{"formula": "isolated S⁰–Zr⁰ atom pair", "case": "state: lowest found, energy reference: free atoms", "xc": "scalar-relativistic ωB97M-V", "remark": "not checked against measurements", "E_int at R = 1.8 Å [eV]": -2.753, "E_int at R = 2 Å [eV]": -5.094}